Calculated properties

a C dangling bond (backed by three Si) near the interface of SiO2 on the polar faces of 4H-SiC, 0.8 Å into the 4H-SiC from interface 2, the C face, (000-1), of 4H-SiC against SiO2, total charge -1, reaction: C-H + H in a bond of the channel → bare C + H2 by r²SCAN (remark: one path at one site in one model; the bonds that change differ from those named; an end point may not be fully relaxed; a higher saddle may be missing; more than one step, with one saddle converged; the reactants have a lower arrangement; the same calculation in HSE06 missed its lab check) => forward barrier 0.55 eV
an N vacancy near the interface of Si3N4 on the polar faces of GaN, 1.2 Å into the amorphous Si3N4 from interface 1, the Ga face, (0001), of GaN against Si3N4, total charge +2, reaction: H in the N vacancy → the vacancy + H on a nearby anion by HSE (remark: one path at one site in one model; a higher saddle may be missing; more than one step, with one saddle converged; not checked against measurements) => forward barrier 2.55 eV
normal Si-Si bond near the interface between nitrided SiO₂ and Si(001), 1.2 Å into the Si from interface 1, total charge 0, reaction: Si-Si + NH3 → Si-NH2 + H-Si by RPBE (remark: one path at one site in one model; not checked against measurements) => forward barrier 1.99 eV, reverse barrier 1.26 eV, reaction energy (final less initial state) 0.74 eV
Si₂O≡Si• centre near the interface of SiO₂ on Si₀.₇₅Ge₀.₂₅(001) pseudomorphically strained to Si, 0.7 Å into the Si0.75Ge0.25 from interface 2, total charge 0, reaction: Si-H + H′2 → Si-H′ + HH′ by HSE (remark: one path at one site in one model; this method missed its lab check) => forward barrier 1.45 eV
Si dangling bond back-bonded to three Si atoms near the interface of a Si(001)/SiO₂/HfO₂ stack, 0.6 Å into the Si from interface 4, the lower (001) face of Si against SiO2, total charge 0, reaction: Si-H → H in one of that atom's back bonds by HSE (remark: one path at one site in one model; this method missed its lab check) => forward barrier 1.51 eV, reverse barrier 0.20 eV, reaction energy (final less initial state) 1.31 eV
Si2=N• dangling bond near the Si₃N₄/polar Al₀.₂₅Ga₀.₇₅N interfaces, 5.5 Å into the amorphous Si3N4 from interface 1, the metal face, (0001), of Al0.25Ga0.75N against Si3N4, total charge 0, reaction: N• + H2 → N-H + H by RPBE (remark: one path at one site in one model; the released atom ends up bonded, not free; the start is hardly a minimum; not checked against measurements) => forward barrier 0.00 eV, reaction energy (final less initial state) -1.03 eV
regular Si–O bond near the interface between amorphous InGaZnO₄ and amorphous SiO₂ on top of it, 0.4 Å into the amorphous InGaZnO4 from interface 1, total charge 0, reaction: Si-O + H2 → Si-H + H-O by RPBE (remark: one path at one site in one model; not checked against measurements) => forward barrier 1.58 eV, reverse barrier 1.62 eV, reaction energy (final less initial state) -0.04 eV
AsGaIn≡As• near Al₂O₃ on As-terminated In₀.₅Ga₀.₅As(001), 1.4 Å into the In0.5Ga0.5As from interface 2, the lower As-terminated (001) face of In0.5Ga0.5As against Al2O3, total charge 0, reaction: As-H → bare As + H in a nearby bond by r²SCAN (remark: one path at one site in one model; the bonds that change differ from those named; the reactants have a lower arrangement; not checked against measurements) => forward barrier 0.55 eV, reaction energy (final less initial state) -0.80 eV